According to transition-state theory on HSE06-D3(BJ)//r²SCAN+rVV10, the reaction O-H* + Mo(PhEt)2 → O-Mo(PhEt)(PhEt·H)* (Mo(PhEt)2 = bis(ethylbenzene)molybdenum) at a full inhibitor layer of trimethoxy(propyl)silane (bound by Si(nPr)(OMe)3 + H* → SiC5H13O2* + CH4O; 2.8 per nm²), less one molecule per cell, on amorphous SiO2 with 4.1 OH per nm² (1.45 nm² cell, gas at 10 Pa) (remark: not checked against measurements; an unconfirmed saddle; one patch of a glass that a learned potential made; the slab has a lower form; with estimated vibrations) has a Arrhenius activation energy of the reaction from the adsorbed state (250 °C) of 1.86 eV, a log10 of the rate constant of the reaction from the adsorbed state in s⁻¹ (250 °C) of -5.2 and a log10 of the forward rate per site in s⁻¹, ignoring the reverse reaction (250 °C) of -11.7.